Calculated properties

compound, space group, method, average volume per atom [A^3/atom]
KYTe2, R3m, r2SCAN, 36.1
Cd2Si, "Fm-3m, cubic", PBEsol, 21.5